With r²SCAN, we obtain for the (110) surface of N2TaY (space group Pnma) a work function φ of 3.13 eV. With r2SCAN+rVV10, we obtain for Cd2Te3Zn (space group Imm2) (temperature: 300) a maximum directional lattice thermal conductivity at room temperature from the Boltzmann transport equation with r2SCAN of 4.79 W m-1 K-1, a r2SCAN-BTE orientationally averaged lattice thermal conductivity at room temperature in the isotopically pure limit of 4.53 W m-1 K-1, a four-phonon (4ph) share of scattering among the phonons responsible for heat transport at room temperature from the Peierls–Boltzmann equation in r2SCAN of 24.9 %, a phonon mean free path at which the normalized cumulative κL reaches 0.5 (BTE with r2SCAN, T = 300 K) of 127.7 nm, a lattice contribution to the thermal conductivity along a at room temperature (Boltzmann transport, r2SCAN functional) of 4.79 W m-1 K-1 and a κL along b at room temperature (r2SCAN, phonon BTE) of 4.08 W m-1 K-1. Calculations on Hg2ZnS3 (space group Imm2) with HSE yield a computed VBM–CBM gap of 1.11 eV. With r2SCAN with the coupling to phonons, we obtain for V4SiC2 (space group Cmcm) a r2SCAN electronic specific heat coefficient γ, including any spin-orbit correction of 12.02 mJ/(mol K²). With r²SCAN, we obtain for 2H-tantalum disulfide (space group P63/mmc) a difference in reflectivity between polarization directions at a wavelength of 633 nm of 10 points. With TASK, we obtain for Ba3O4Zn (space group P21/m) a computed TASK lowest direct band gap minus fundamental band gap of 0.03 eV. With r2SCAN+D4, we obtain for SSb4Te2 (space group R-3m) a magnetization M of 0.00 Bohr magnetons per atom. Calculations on benitoite-type BaO9Si4 with r²SCAN yield a cell volume per atom of 12.3 Å³/atom. Calculations on CaAuGa (space group Pnma) with the bands' velocities (r2SCAN, with PBEsol's spin-orbit correction) yield a r2SCAN plasma energy including any spin-orbit correction of 3.64 eV. With r²SCAN, we obtain for Al2GeO5 (space group Cmcm) a computed VBM–CBM gap of 4.88 eV. With r²SCAN, we obtain for C2InNb5 (space group Immm) a TDDFT absorption depth at 30.4 nm of 5.7 nm, a TDDFT absorption depth at 58.4 nm of 11.0 nm, a TD-DFT reflectivity R at λ = 30.4 nm of 5.12 % and a TD-DFT reflectivity R at λ = 58.4 nm of 14.0 %. Calculations on corundum-type Mg4O9Ta2 (start: r²SCAN) with GW (G0W0@r2SCAN) yield a computed VBM–CBM gap of 6.94 eV.